Simulation summary

Formula; Space group; System; Theory; Result; experiment
tetragonal Ca2LuGeN; P4/mmm, No. 123; -; WC; DOS within ~0.4 eV of EF 0.092 states/eV per atom; -
3R-WSe2; -; -; rVV10; "elastic stiffness coefficient c44 13.75 GPa; ν (Hill average) 0.238"; -
monoclinic Pd3Pt3Cu4; P2/m, No. 10; 1 + 1 superlattice; EAM (force field); K0 173 GPa; -
orthorhombic Nb2NiPtGe2; Pmc2_1, No. 26; 1 + 1 superlattice; r2SCAN meta-GGA; Pt–neighbour distance averaged over the 4 closest atoms 2.489 angstrom; -
monoclinic Pd2Pb2SeS; P2_1, No. 4; 4 + 4 superlattice; r2SCAN meta-GGA; "theoretical density 9.449 g/cc; mean nearest-neighbor separation 2.573 angstrom; a 6.269 angstrom; b 6.448 angstrom; unit-cell edge length c 12.84 angstrom; interaxial angle β in the conventional cell 90.02 degrees"; -
orthorhombic CsAuHgTeSe; Pmma, No. 51; 2 + 2 superlattice; DFT (PBEsol); ΔHf -0.46 eV/atom; -
TiCu2Al; P4/mmm; -; HLE17; "DOS within ~0.4 eV of EF 0.531 states/eV per atom; spin polarization around the Fermi energy 2.17 %; highest spin moment of any atom 1.136 Bohr magnetons"; -
Sb2SSe2; -; sheet, two layers, parallel, Se over Se; HSE06+D3; ionization energy 5.61 eV; -
orthorhombic Sc6Ru4FeCo; Pmmm, No. 47; 1 + 1 superlattice; HISS; theoretical band gap 0.00 eV; -
monoclinic In4HgSeTeS; Pm, No. 6; 2 + 2 superlattice; DFT (PBEsol); mean atomic volume 25.5 Å^3/atom; -
orthorhombic InNbO4; Cmcm, No. 63; -; r2SCAN meta-GGA; electron band mass 0.78 mₑ; -
monoclinic Re2AlGaSi2; P2_1/m, No. 11; 2 + 2 superlattice; r2SCAN meta-GGA; ΔHf -0.43 eV/atom; -
tetragonal PtRhCo8; P4/m, No. 83; 1 + 1 superlattice; DFT (PBEsol); "theoretical density 11.30 g/cc; mean nearest-neighbor separation 2.452 angstrom; a 5.635 angstrom; unit-cell edge length c 3.559 angstrom; Rh–neighbour distance averaged over the 12 closest atoms 2.522 angstrom; Pt–neighbour distance averaged over the 12 closest atoms 2.546 angstrom"; -
hexagonal YGaCO; P6_3mc, No. 186; -; HSE06 hybrid DFT; "a 3.463 angstrom; unit-cell edge length c 10.47 angstrom; theoretical density 5.700 g/cc; mean nearest-neighbor separation 2.056 angstrom; Ga–neighbour distance averaged over the 4 closest atoms 2.070 angstrom"; -
MoPdCo2Ge2; P4mm; -; r2SCAN meta-GGA; mean atomic volume 13.5 Å^3/atom; -
D023 TiAl3; I4/mmm; -; r2SCAN meta-GGA; "theoretical density 3.444 g/cc; mean nearest-neighbor separation 2.741 angstrom; a 3.875 angstrom; unit-cell edge length c 16.54 angstrom; Ti–neighbour distance averaged over the 12 closest atoms 2.804 angstrom"; "a = 5.435, c = 8.577 Å (tetragonal); TiAl3 (D0_22, I4/mmm): density 3.369 g/cm³"